DFT results

r²SCAN predicts that Ba3Au2Al4 in C2/m, No. 12 has an energy of formation of -0.49 eV per atom. r²SCAN predicts that Fe3Al2Si4 in Cmcm, No. 63 has a states at the Fermi level per eV per atom of its element (Fe 3d) of 0.34, a states at the Fermi level per eV per atom of its element (Al 3p) of 0.049 and a states at the Fermi level per eV per atom of its element (Si 3p) of 0.061.